Simulation summary

HSE06 ΔSCF predicts that a Ga atom (bonded to 3 N at 1.94 Å; 2.0 Å from the defect's centre; 6.1 Å into the Al0.25Ga0.75N from the interface at the N face (000-1) of GaN) at an N vacancy (charge +1; 6.1 Å into the Al0.25Ga0.75N from the interface at the Ga face (0001) of GaN) in a stack of pseudomorphic Al0.25Ga0.75N on GaN(0001) (remark: atoms' shifts narrowly missed their lab check; one small model of the interface; the alloy is an ordered stand-in) has a ΔE_B(Ga 2p) relative to the same atom in the defect-free system of 0.56 eV.

HSE06 ΔSCF on r2SCAN geometries predicts that a Ga atom (neighbours O at 1.80, 1.86 and 1.92 Å; H at 1.62 Å; nearest metal Zn at 2.89 Å; 1.6 Å from the defect) at an O vacancy holding two H (charge +2; as one H on metal and a hydroxyl; the missing O was bonded to 1 Ga and 3 Zn; nearest metals Ga at 1.6 Å, Zn at 2.1 Å, Zn at 2.1 Å, Zn at 2.6 Å and In at 3.4 Å) in amorphous In-Ga-Zn oxide (In:Ga:Zn = 1:3:6) (remark: not checked against measurements; a learned potential made the glass; without the cell's charged background, about 0.2 eV higher per unit of positive charge) has a Ga 2p core-level binding energy shift relative to the Ga average in the defect-free film of 0.61 eV.